DFT results

Formula	System	Functional	Sc–Br distance (bond broken in the reaction) [angstrom]	MBO(Sc–Br) for the bond broken during the reaction	Al–H distance (bond broken in the reaction) [angstrom]	MBO(Al–H) for the bond broken during the reaction	d(Sc–H) for the bond formed by the reaction [angstrom]	MBO(Sc–H) for the bond formed during the reaction
an intermediate of the gas-phase ligand exchange ScBr3 + AlH(CH3)2 → ScHBr2 + Al(CH3)2Br	singlet, with both the old and the new bonds	ωB97X-D3(BJ)	2.54	0.72	1.71	0.43	1.92	0.52